Simulation summary

DFT-PBEsol gives the band of the Si-O stretch of OH bonded to Si (mixed with the motion of the slab's own bonds; bend of OH bonded to Si; the higher in wavenumber of 2 such; one mode per cell) at the reacting site after the step H2O(g) → OH* + H* (at the two atoms of one dimer (bare Si and bare Si)) on clean Si(001)-2×1 (2.4 nm² cell) (remark: the product may have lower forms) a harmonic wavenumber of 860 cm-1. rev-vdW-DF2 predicts that the band of the bend of OH bonded to Si (the 2nd highest in wavenumber of 3 such; one mode per cell) at the reacting site after the step O-SiH2I* + H2O → O-SiH2(OH)* + HI (earlier: SiH2I2 binds at O-H and loses I as HI) on hydroxylated α-cristobalite SiO2(101) (single silanols, 4.9 OH/nm²) (A_cell = 1.6 nm²) (remark: such values missed their lab check in r2SCAN+rVV10; the product may have lower forms) has a harmonic wavenumber of 1021 cm-1. DFT-r2SCAN gives interstitial H complexed with interstitial H in α-aluminum oxide (charge +2, C1 symmetry, local vibrational mode: the 6th highest of 6, shared by the defect's H and H) a harmonic wavenumber of 984 cm-1. HSE06 at r2SCAN's lattice predicts that a N dopant on an O site complexed with an In dopant on a Hf site in baddeleyite-type hafnia (charge +3, at a 3-fold site of O, C1 symmetry, local vibrational mode: the 2nd highest of 2, an asymmetric O-N-O stretch) (remark: its lab check passed, but had no case like this) has a harmonic wavenumber of 1017 cm-1.